Calculated properties

Task: estimate the DFT-r2SCAN result for AuPd3Am4 in Pmm2, #25.
Answer: density of states at the Fermi level 0.61 per eV per atom